Calculated properties

A (010) slab of ZrTi4Ir [C2/m] (film 6.7 angstroms in thickness) was studied in r2SCAN+SOC, where its near-Fermi-level density of states (DOS, window half-width ≈ 0.2 eV) equals 1.457 states/eV per atom.
Within r2SCAN+rVV10, SrCuF4 [I4/mcm] is found to have a largest local magnetic moment (spin contribution) of 0.775 μB.
Ge substituting for Si in PtNiSi [P4/nmm] (1 in 8) was studied in r2SCAN+SOC, where its near-Fermi-level density of states (DOS, window half-width ≈ 0.4 eV) equals 0.173 states/eV per atom.
Within TM, LaAg2Al2 [Fmmm] is found to have a near-Fermi-level density of states (DOS, window half-width ≈ 0.4 eV) of 0.598 states/eV per atom.
A (010) slab of TiSi [Cmcm] (film 9.3 angstroms in thickness) was studied in DFT (r2SCAN), where its near-Fermi-level density of states (DOS, window half-width ≈ 0.2 eV) equals 0.779 states/eV per atom.
Within BEEF-vdW, a (110) slab of Sr3Ca4Zn [P4/mmm] (film 13.7 angstroms in thickness) (remark: doubtful: it includes the strain energy of another functional's geometry) is found to have a surface formation energy of 0.43 J m⁻².
Within DFT-PBEsol, a (101) slab of Ag2HgI4 [I-42m] (film 17.0 angstroms in thickness) is found to have a surface formation energy of 0.11 J m⁻².
Within DFT (r2SCAN), the neutral point defect Sn_Ir in Sr3Ir4Sn4 [I-42m] (33-atom supercell) is found to have a near-Fermi-level density of states (DOS, window half-width ≈ 0.4 eV) of 0.316 states/eV per atom.
Within DFT-PBEsol, Nb substituting for Sn in L12 Ni3Sn [Pm-3m] (1 in 8) is found to have an energy of substitution of -0.54 eV.
Within hybrid DFT (HSE06), a (001) slab of cubic Zr2C (film 4.7 angstroms in thickness) (remark: doubtful: it includes the strain energy of another functional's geometry) is found to have a surface formation energy of 1.81 J m⁻².
ordered Sb2Se2Te0.5S0.5 [C2/m] was studied in PET-MAD-S 1.6+D3(BJ) (machine-learned potential), where its average volume per atom equals 27.5 Å³/atom.
A (11-20) slab of RuCo3 [P-6m2] (film 3.8 angstroms in thickness) was studied in DFT (r2SCAN), where its electron work function equals 4.42 eV.